Computed values

Task: estimate the DFT-r2SCAN result for cubic VWCr2 (F-43m).
Answer: unscreened plasma energy of free electrons 5.48 eV, lowest plasmon 11.00 eV, sunlight absorbed by an opaque piece 39 %, daylight through a 10 nm film 14 % and mean interband ε2 from 800 to 2500 nm 34

Q: What does DFT-r2SCAN give for tetragonal HfCuAu (P4/mmm)?
A: The unscreened plasma energy of free electrons is 3.15 eV, the least unscreened plasma energy over polarisations is 2.44 eV, the lowest plasmon is 11.51 eV, the sunlight absorbed by an opaque piece is 48 %, the daylight through a 10 nm film is 23 % and the width of hyperbolic range is 0.00 eV.